Formula	Space group	Method	Volume [Å³/atom]
Na2PbNiO4	P2/c	r2SCAN+U	12
OsIr3Al4	Im-3m	DFT-r2SCAN	13